Calculated properties

At the GFN1-xTB (tight binding) level, As substituting for Ge (site 2 of 6) in Ge3Si in P3m1 (16.7% As) shows a calculated occupied-unoccupied gap of 0.000 eV.
At the DFT-LDA level, germanium substituting for bismuth (site 3 of 4) in Bi4Se3Te3 in Cm (1 in 12) (remark: doubtful: the moment doesn't fit the electron count, so bands are partly filled on this k-mesh) shows a calculated occupied-unoccupied gap of 0.000 eV.
According to GGA-PBE, platinum substituting for cobalt (next to 6 Co, 1 Ge and 6 Si) in Co4GeSi3 in R3 (6.25% Pt) has a calculated occupied-unoccupied gap of 0.000 eV.
At the GGA-PBE level, a neutral Al-on-P antisite in In2AlPAs2 in Cm (36-atom cell) shows a calculated occupied-unoccupied gap of 0.000 eV.
At the GGA-PBEsol level, silicon substituting for antimony in Ba2AgSb in Fm-3m (1 in 8) shows a calculated occupied-unoccupied gap of 0.000 eV.
According to PBEsol+D3(BJ), aluminum substituting for lead (3-fold site) in PbZnSSe in P3m1 (12.5% Al) (remark: doubtful: the moment doesn't fit the electron count, so bands are partly filled on this k-mesh) has a calculated occupied-unoccupied gap of 0.000 eV.
According to r²SCAN+rVV10, a neutral tellurium-on-tungsten antisite defect (site 2 of 3) in W3MoSe5Te3 in P3m1 (36-atom cell) has a calculated occupied-unoccupied gap of 0.000 eV.
According to GGA-PBEsol, Sn substituting for Sb (site 2 of 3) in a sheet of BiSb3S3Te3 (1 in 6) has a calculated occupied-unoccupied gap of 0.000 eV.
At the mBJ level, the neutral oxygen vacancy (site 1 of 4) in HfZrO4 in Pc (24-atom cell) shows a calculated occupied-unoccupied gap of 2.303 eV.
According to HSE06@PBE, chlorine substituting for selenium in SiSe2 in Ibam (25% Cl) has a calculated occupied-unoccupied gap of 1.142 eV, a total spin magnetic moment of the cell of 1 μ_B and a largest atomic spin magnetic moment of 0.226 μ_B.
At the GGA-PBEsol level, arsenic substituting for germanium (site 1 of 6) in SnSi5Ge6 in P3m1 (1 in 24) shows a calculated occupied-unoccupied gap of 0.000 eV.
According to GGA-PBE, YScN2 in P3m1 has a calculated occupied-unoccupied gap of 0.036 eV.
According to TPSS, the neutral aluminum vacancy in LaAlSi in I41md (30-atom cell) has a calculated occupied-unoccupied gap of 0.000 eV.
At the GGA-PBE level, the neutral oxygen vacancy (6-fold site) in BaPbZr2O6 in Amm2 (30-atom cell) (remark: doubtful) shows a calculated occupied-unoccupied gap of 0.222 eV.
According to DFT-LDA, In4Al2As5Sb in P1 has a calculated occupied-unoccupied gap of 0.117 eV.
According to revPBE, neutral boron in an interstitial position in ZrSiS in P4/nmm (24-atom cell) has a calculated occupied-unoccupied gap of 0.000 eV.
At the GFN1-xTB (tight binding) level, neutral hydrogen in an interstitial position in SiGe in P3m1 (32-atom cell) (remark: doubtful) shows a calculated occupied-unoccupied gap of 0.000 eV.
According to GGA-PBE, the neutral magnesium vacancy (site 2 of 2) in Mg4ZnO5 in R-3m (40-atom cell) has a calculated occupied-unoccupied gap of 0.000 eV.
According to GGA-PBEsol, lead substituting for copper in stannite Cu2ZnGeSe4 (25% Pb) has a calculated occupied-unoccupied gap of 0.000 eV.
According to GGA-PBE, Ga5PAs2Sb2 in Imm2 has a calculated occupied-unoccupied gap of 0.000 eV.
At the PBE+D3(BJ) level, In4TeSe2S in R3m shows a calculated occupied-unoccupied gap of 0.165 eV.
At the r²SCAN+D4 level, bromine substituting for tellurium (next to 1 Bi and 2 Sb) in BiSbSeTe2 in C2/m (25% Br) shows a calculated occupied-unoccupied gap of 0.000 eV.
According to DFT-LDA, phosphorus substituting for oxygen (next to 1 Ge, 1 Si and 1 Sn) in Sn2SiGeO8 in Immm (1 in 16) has a calculated occupied-unoccupied gap of 0.000 eV.
According to HSE06@PBE, PbGe2SiO8 in C2 has a calculated occupied-unoccupied gap of 3.259 eV.
At the r²SCAN+D3(BJ) level, silicon substituting for indium (next to 1 In and 3 Se) in In3GaTeSe3 in P3m1 (16.7% Si) shows a calculated occupied-unoccupied gap of 0.000 eV.
At the revPBE+D3(BJ) level, a neutral aluminum-on-boron antisite defect (site 2 of 2) in Al2GaB3N3P3 in P31m (36-atom cell) shows a calculated occupied-unoccupied gap of 0.000 eV.
At the HSE03 level, a neutral Se-on-Te antisite in Sn3Se2Te in Immm (30-atom cell) shows a calculated occupied-unoccupied gap of 0.130 eV.
According to HSE03, vanadium substituting for titanium in SrTiO3 in Cm (under +0.75% of biaxial strain in the (11-20) plane, 25% V) has a calculated occupied-unoccupied gap of 2.207 eV, a total spin magnetic moment of the cell of 1 μ_B and a largest atomic spin magnetic moment of 0.945 μ_B.
At the GGA-PBE level, Ga substituting for Ge in Ge in R-3m (under +1.6% of biaxial strain in the (111) plane, 3.12% Ga) shows a calculated occupied-unoccupied gap of 0.000 eV.
At the r2SCAN meta-GGA level, a neutral selenium-on-germanium antisite defect (next to 2 S and 1 Se) in a sheet of Ge2SSe (32-atom cell) shows a calculated occupied-unoccupied gap of 0.522 eV.
At the PBE+D3(BJ) level, a neutral native iodine interstitial in Y2GeI2 in R-3m (35-atom cell) shows a calculated occupied-unoccupied gap of 0.000 eV.
According to DFT-LDA, phosphorus substituting for sulfur in Sn2SH2 in C2/m (1 in 6) has a calculated occupied-unoccupied gap of 0.000 eV.